Calculated properties

We ran optB88-vdW//r2SCAN+rVV10 on the reaction MoCl5 → MoCl4* + Cl* at a full inhibitor layer of octylphosphonic acid (bound by OctPO3H2 → PC8H18O3* + ½ H2; 5.0 per nm²) on clean (100)-oriented TiN surface (1.78 nm² of surface per supercell) (remark: not checked against measurements; an unconfirmed saddle) and found that its transition-state energy (relative to the separated reactants) is 0.04 eV and its shift of the transition-state energy by the inhibitor (inhibited less uninhibited surface, each at its best site) is 5.11 eV.